Simulation summary

[SOGGA11-X] 2H-SiC (space group P63mc), +1% uniaxial strain along [11-20]: computed band gap = 5.06 eV; vs observed: unstrained SiC (2H, P63mc): band gap = 3.2 eV
[GLLB-SC] Mg2HgZnS4 (space group P3m1): computed band gap = 2.40 eV
[HSE06] MgB2Se4 (space group I4/m): computed band gap = 2.18 eV
[PBEsol] MgScIrNi (space group F-43m): computed band gap = 0.00 eV